Calculated properties

hybrid DFT (HSE06) gives As_Ga near the Al₂O₃/cation-terminated In₀.₅Ga₀.₅As(001) interface (In₀.₅Ga₀.₅As side of interface 1 (upper cation-terminated (001) face, against Al₂O₃), 3.1 Å deep, coordinated by 4 As) (remark: one site in one model; shallow levels aren't counted; the defect moves or rebonds away from this site) an energetically favoured charge state with E_F at the top of the In₀.₅Ga₀.₅As valence band of 2 e and a stable charge state at the CBM of In₀.₅Ga₀.₅As of 0.00 e.